Calculated properties

Within DFT (r2SCAN), Pt₃La₂ (Cmce, #64) is found to have an average interband ε₂ between 800 and 2500 nm of 38.
Within DFT (r2SCAN), BaAu9Bi2 (R-3m) is found to have an average interband ε₂ between 800 and 2500 nm of 39.
Within DFT (r2SCAN), LaPdGe2 (Immm) is found to have an average interband ε₂ between 800 and 2500 nm of 29.
Within DFT (r2SCAN), Al₂GaTi (I4/mmm, #139) is found to have an average interband ε₂ between 800 and 2500 nm of 15.
Within DFT (r2SCAN), Nb₃B₂As (P6₃/mmc, #194) is found to have an average interband ε₂ between 800 and 2500 nm of 37.
Within DFT (r2SCAN), Zn₃Sr₄Si₅ (P6̄m2, #187) is found to have an average interband ε₂ between 800 and 2500 nm of 10.
Within DFT (r2SCAN), InAu₆Hf₂ (C2/m, #12) is found to have an average interband ε₂ between 800 and 2500 nm of 33.
Ga₂Th (I4₁/amd, #141) was studied in DFT (r2SCAN), where its average interband ε₂ between 800 and 2500 nm equals 37.
Rh₂RuSc₃Si₃ (Amm2, #38) was studied in DFT (r2SCAN), where its average interband ε₂ between 800 and 2500 nm equals 20.
ordered Ba₀.₇₅Ca₀.₂₅Pd₂ (R3m, #160) was studied in DFT (r2SCAN), where its average interband ε₂ between 800 and 2500 nm equals 21.
Within DFT (r2SCAN), Al₈IrZr₂ (P4/mmm, #123) is found to have an average interband ε₂ between 800 and 2500 nm of 28.
PtNiZr₂ (Amm2, #38) was studied in DFT (r2SCAN), where its average interband ε₂ between 800 and 2500 nm equals 44.
Au₂CuMg (P4/mmm, #123) was studied in DFT (r2SCAN), where its average interband ε₂ between 800 and 2500 nm equals 28.
Within DFT (r2SCAN), In₂Pd₈As (Immm, #71) is found to have an average interband ε₂ between 800 and 2500 nm of 37.
In₂ZnRh₄Y (P4/mmm, #123) was studied in DFT (r2SCAN), where its average interband ε₂ between 800 and 2500 nm equals 25.
Within DFT (r2SCAN), ZnAuCu₄ (P2₁/m, #11) is found to have an average interband ε₂ between 800 and 2500 nm of 22.
Within DFT (r2SCAN), Pd₃CoFe₂ (Cmmm, #65) is found to have an average interband ε₂ between 800 and 2500 nm of 29.
Ga₃La₄ (R3̄, #148) was studied in DFT (r2SCAN), where its average interband ε₂ between 800 and 2500 nm equals 44.
La2GaAs (Cmcm) was studied in r²SCAN+rVV10, where its average interband ε₂ between 800 and 2500 nm equals 12.
Within DFT (r2SCAN), Bi₄Pd₅Mg₄ (R3m, #160) is found to have an average interband ε₂ between 800 and 2500 nm of 19.
V₆YGe₆ (Immm, #71) was studied in DFT (r2SCAN), where its average interband ε₂ between 800 and 2500 nm equals 41.
Within DFT (r2SCAN), Pd₇Ba₃B₂ (R3̄m, #166) is found to have an average interband ε₂ between 800 and 2500 nm of 28.
Ni₂TcU (P4/mmm, #123) was studied in DFT (r2SCAN), where its average interband ε₂ between 800 and 2500 nm equals 36.
Within DFT (r2SCAN), PtNb₃N (Cmcm, #63) is found to have an average interband ε₂ between 800 and 2500 nm of 51.